Simulation summary

## ThCo3Cu2 [P6/mmm], double counting: fixed, kelvin: 600
PBEsol+DMFT at 600 K with a fixed double counting results
magnetic-ion PDOS normalized to the total DOS at the poorer DMFT gap edge (0 when the gap is absent or determined by a wide band): 0.0 %

## Gd4O4Se3 [Amm2]
r2SCAN results
theoretical density: 7.52 g/cm³
energy above the convex hull of competing phases: -8 meV/atom
crystal binding energy relative to isolated atoms: 6.23 eV atom⁻¹
measured: Gd4O4Se3 (phase not stated): density 7.35 g/cm³ (directly measured density)